Task: estimate the PBEsol result for BaSrUCoO$_6$ [#216] (remark: doubtful).
Answer: mass density 7.440 g/cc, average nearest-neighbour interatomic distance 2.204 Å, a 8.201 Å, average distance between Ba and its 12 nearest neighbours 2.900 Å and average distance between Sr and its 12 nearest neighbours 2.900 Å

Q: What does r2SCAN give for HfZr$_3$V$_4$C$_6$N$_2$ [#6]?
A: The mass density is 7.345 g/cc, the average nearest-neighbour interatomic distance is 2.159 Å, the a is 5.455 Å, the lattice constant b is 3.150 Å, the unit-cell parameter c is 10.11 Å and the angle β between the conventional lattice vectors a and c is 100.3 °.